First-principles data

* SnGe$_3$ [P$\bar{3}$m1, No. 164], indium atom occupying a germanium lattice site (site 2 of 3), 1/24 substitution: GGA-PBEsol calculated gap between filled and empty levels 0.000 eV
* TiNbGe$_4$ [Amm2, No. 38]: GGA-PBE lattice constant a 3.748 Å, lattice constant b 3.709 Å, lattice constant c 14.40 Å
* HfZrO$_4$(001) surface [P2$_1$, No. 4], film 15.7 angstroms in thickness: GGA-PBEsol mean distance to the nearest neighbour 2.035 Å, distance between the film's outermost nuclei 14.81 Å, shortest distance between two atoms 1.929 Å
* ZrMoP$_2$ [Imm2, No. 44]: PET-OMat-S (machine-learned potential) bulk modulus 157 GPa